crystal & space group & system & method & remark & magnetic moment per atom [μB/atom] \\
\hline
Mn2CoO6 & P-31m & - & rev-vdW-DF2+SOC & doubtful: the run may have ended in a false, metastable or unconverged electronic or spin state & 0.56 \\
RuCo2CuAl4 & I4/mmm & (100) surface, 9.8 Å film & hybrid DFT (HSE06) & - & 0.27 \\
Co3Ni3Cu(10-10) & P63/m & 11.3-Å-thick slab & DFT (r2SCAN) & - & 1.14 \\
CoFe(110) & Pm-3m & 5.9-Å-thick slab & HSE12s & - & 2.50 \\
Mn2Co3Al(010) & Cmmm & 17.8-Å-thick slab & DFT (PBEsol) & - & 1.36 \\
CuV2F12 & P-1 & ultrathin sheet, 2 monolayers & rVV10 & - & 0.07 \\
IrCoCuAl & - & (110)-oriented film, slab thickness of about 8 Å & HSE03 & - & 0.46 \\
V2AgO6(110) & P-1 & 9.9-Å-thick slab & hybrid DFT (HSE06) & - & 0.11 \\
Cr2Rh3Zn(101) & P4/mmm & 5.7-Å-thick slab & HSE12s & doubtful: the cells may be in different spin or electronic states, so their differences needn't come from the stated change & 1.31 \\
FeCuO & P4/nmm & ultrathin sheet, 1-layer slab & HISS & not the ground state; doubtful: the cells may be in different spin or electronic states, so their differences needn't come from the stated change & 1.34 \\
CaNi2O5(100) & Pmmn & 8.9-Å-thick slab & hybrid DFT (HSE06) & - & 0.25 \\
MnPt3Cu(001) & Cmcm & 3.9-Å-thick slab & r2SCAN+rVV10 & not the ground state & 1.04 \\
Fe3In & P63/mmc & - & DFT (PBEsol) & - & 1.67 \\
MoMn2Al & - & (110)-oriented film, around 8 angstroms thick, outermost aluminum swapped out for gallium & DFT (PBEsol) & - & 0.52 \\
Mn2FeGe & F-43m & (110) surface, 4.0 Å film & WC & - & 2.17 \\
CoPd4Al5 & P4/mmm & (110) surface, 4.2 Å film & hybrid DFT (HSE06) & - & 0.17 \\